{"formula": "RhZrMg", "sg": "P4/nmm", "case": "Ag atom occupying a Mg lattice site, on 1 of 18 sublattice sites", "xc": "DFT-r2SCAN", "density of states within about 0.4 eV of the Fermi level [states/eV per atom]": 0.593}